Task: estimate the r2SCAN meta-GGA result for orthorhombic Ga1 La3 Ni3 in Cmcm.
Answer: real part ε1 of the complex permittivity for 633 nm light -3.7 and imaginary part of the dielectric constant at a wavelength of 633 nm 21

Q: What does r2SCAN meta-GGA give for tetragonal Pd1 Pt2 Y1 in P4/mmm?
A: The real part ε1 of the complex permittivity for 633 nm light is 17 and the imaginary part of the dielectric constant at a wavelength of 633 nm is 26.

Q: What does r2SCAN meta-GGA give for tetragonal Hf2 Pt2 Y1 in I4/mmm?
A: The real part ε1 of the complex permittivity for 633 nm light is -0.05 and the imaginary part of the dielectric constant at a wavelength of 633 nm is 14.

Q: What does r2SCAN meta-GGA give for hexagonal Ba1 Si3 in P63/mmc?
A: The real part ε1 of the complex permittivity for 633 nm light is 6.9 and the imaginary part of the dielectric constant at a wavelength of 633 nm is 8.6.

Task: estimate the r2SCAN meta-GGA result for orthorhombic Ca1 In6 Sn5 in Immm.
Answer: real part ε1 of the complex permittivity for 633 nm light -37 and imaginary part of the dielectric constant at a wavelength of 633 nm 30

Q: What does r2SCAN+rVV10 give for monoclinic Ca3 Sc1 Te6 Y2 in C2/m?
A: The real part ε1 of the complex permittivity for 633 nm light is 2.7 and the imaginary part of the dielectric constant at a wavelength of 633 nm is 1.9.

Q: What does r2SCAN meta-GGA give for trigonal In3 Ni2 in P-3m1?
A: The real part ε1 of the complex permittivity for 633 nm light is 2.2 and the imaginary part of the dielectric constant at a wavelength of 633 nm is 21.

Q: What does r2SCAN meta-GGA give for tetragonal Ag1 Al2 Pd9 in P4/mmm?
A: The real part ε1 of the complex permittivity for 633 nm light is -11 and the imaginary part of the dielectric constant at a wavelength of 633 nm is 22.

Task: estimate the r2SCAN meta-GGA result for hexagonal Bi2 Hf1 Zr6 in P-62m.
Answer: real part ε1 of the complex permittivity for 633 nm light -2.3 and imaginary part of the dielectric constant at a wavelength of 633 nm 23

Task: estimate the r2SCAN meta-GGA result for triclinic Ag2 Al3 Ga4 in P-1.
Answer: real part ε1 of the complex permittivity for 633 nm light -30 and imaginary part of the dielectric constant at a wavelength of 633 nm 34

Q: What does r2SCAN meta-GGA give for tetragonal Pt4 Sc2 Si3 Zn1 in P-4m2?
A: The real part ε1 of the complex permittivity for 633 nm light is -2.0 and the imaginary part of the dielectric constant at a wavelength of 633 nm is 14.

Q: What does r2SCAN meta-GGA give for orthorhombic Bi1 C1 Sc3 in Cmcm?
A: The real part ε1 of the complex permittivity for 633 nm light is 7.8 and the imaginary part of the dielectric constant at a wavelength of 633 nm is 11.

Q: What does r2SCAN+rVV10 give for monoclinic Co1 Pt1 Te4 in P2/m?
A: The real part ε1 of the complex permittivity for 633 nm light is 1.9 and the imaginary part of the dielectric constant at a wavelength of 633 nm is 23.

Task: estimate the r2SCAN meta-GGA result for cubic Au1 Cu4 U1 in F-43m.
Answer: real part ε1 of the complex permittivity for 633 nm light 11 and imaginary part of the dielectric constant at a wavelength of 633 nm 19

Task: estimate the r2SCAN meta-GGA result for hexagonal Ru1 Sc6 Sn2 in P-62m.
Answer: real part ε1 of the complex permittivity for 633 nm light 5.4 and imaginary part of the dielectric constant at a wavelength of 633 nm 14

Task: estimate the r2SCAN meta-GGA result for tetragonal Ir1 Ti2 V2 in I4/mmm.
Answer: real part ε1 of the complex permittivity for 633 nm light 1.9 and imaginary part of the dielectric constant at a wavelength of 633 nm 27